r2SCAN predicts that CsGdO$_8$S$_2$ (#147) has a hole eff. mass (ab plane) of 10 m₀ and a hole eff. mass (c direction) of 17 m₀.
r2SCAN predicts that YPt2ZnGa2 (P-3m1) has a 4s orbital population per Ga atom (occupied states) of 1.3, a gallium 4s band centre (filled states only, Fermi level at zero) of -7.20 eV, a 4p orbital population per Ga atom (occupied states) of 2.5 and a gallium 4p band centre (filled states only, Fermi level at zero) of -3.70 eV.
r²SCAN+rVV10 gives S$_3$SiSr (#14) a Bader partial charge averaged over Sr sites of 1.59 e, a Bader partial charge averaged over Si sites of 2.69 e and a Bader partial charge averaged over S sites of -1.43 e.
HSE06 gives GeRbS$_4$Y (#11) a calculated E$_g$ of 3.14 eV.
r²SCAN+rVV10 predicts that Li$_3$PaTe$_4$ (#13) has a tellurium 5p band centre (filled states only, valence band top at zero) of -1.74 eV.
r2SCAN predicts that AgCN$_6$O$_2$ (#13) has a Bader partial charge averaged over Ag sites of 0.73 e, a Bader partial charge averaged over C sites of 1.14 e, a Bader partial charge averaged over O sites of -0.54 e and a Bader partial charge averaged over N sites of -0.13 e.
r2SCAN predicts that CuHfInNi (#164) has a shortest Ni–Cu bond length of 2.49 Å, a shortest Ni–In bond length of 2.59 Å, a shortest Cu–In bond length of 2.61 Å and a shortest Hf–Ni bond length of 2.63 Å.
r2SCAN predicts that Y7Ir3 (P63mc) has a real part of the dielectric function at 633 nm of -2.4 and an absorptive part ε$_2$ of the complex permittivity for 633 nm light of 17.
r²SCAN shifted to the HSE06 gap gives orthorhombic ClNaO$_4$ (#63) a refractive index n (λ → ∞) of 1.55, a high-frequency relative permittivity of 2.40, a real part of the complex refractive index at 589 nm of 1.56, a double refraction at long wavelengths of 0.020, a Δn(589 nm) of 0.020 and an Abbe number of 77. Measurements on it find a refractive index of 1.46 (at 589 nm) and a size of the birefringence of 0.012.
r²SCAN+rVV10 predicts that As$_2$BiSe$_3$Y$_6$ (#12) has a PDOS(E$_F$) of yttrium 4d orbitals per eV per atom of Y of 0.57, a PDOS(E$_F$) of bismuth 6s orbitals per eV per atom of Bi of 0.005, a PDOS(E$_F$) of bismuth 6p orbitals per eV per atom of Bi of 0.14, a PDOS(E$_F$) of arsenic 4s orbitals per eV per atom of As of 0.003, a PDOS(E$_F$) of arsenic 4p orbitals per eV per atom of As of 0.057 and a PDOS(E$_F$) of selenium 4p orbitals per eV per atom of Se of 0.070.
r²SCAN+rVV10 gives K$_2$NpSe$_3$ (#12) a m$_e$* at 5° from a of 22 m₀ and a conduction-band effective mass along b of 27 m₀.
r2SCAN gives CoMn$_3$ (#123) a rigidity modulus of 78.1 GPa, a Young's modulus E of 189 GPa, a negative ratio of transverse to axial strain of 0.21, a density ρ of 7.10 g cm⁻³, a bulk modulus under hydrostatic loading of 109 GPa and a universal elastic anisotropy index of 0.90.
r2SCAN gives ordered Cu$_3$I$_{0.5}$Br$_{0.5}$O$_4$ (#225) a 2p orbital population per O atom (occupied states) of 5.0 and an oxygen 2p band centre (filled states only, valence band top at zero) of -4.54 eV.
r²SCAN + SOC gives VH2 (I4/mmm) a vanadium orbital moment m$_{orb}$ for S ∥ c of -0.016 μ_B and an orbital moment of V for a-axis magnetisation of -0.011 μ_B.
HSE06 gives CdSe (#186) a calculated E$_g$ of 1.55 eV. As measured, CdSe (phase not stated) has a band gap of 1.7 eV (bulk macrocrystals).
r2SCAN gives AuCa$_3$N (#221) a lightness in the CIE L*a*b* color space of 45, a CIELAB a* (+ red, − green) of 15, a yellowness (b*) of -25 and a C* value in CIELAB color space of 29.